{"formula": "alpha-aluminum(III) oxide", "case": "In-for-Al substitution, q = -1, S = 1/2, approximately C3 symmetry", "xc": "r2SCAN on HSE06 geometries", "remark": "this charge is never the stable one", "integrated spin density summed over all Al sites [electrons]": 0.04, "integrated spin density summed over all In sites [electrons]": 0.40, "integrated spin density summed over all O sites [electrons]": 0.56}